Calculated properties

Task: estimate the r²SCAN result for BeB$_{12}$C$_{2}$ (R-3m) (no spin).
Answer: crystal density 2.43 g/cc, cohesive energy 6.25 eV/atom and DOS(E$_{F}$) 0.20 per eV per atom

Task: estimate the diffusion Monte Carlo on cohesion (with LDA's fixed nodes, against r²SCAN+rVV10) result for Mg2TeSe (R3m).
Answer: ΔE$_{coh}$ (DMC − DFT) -0.12 eV/atom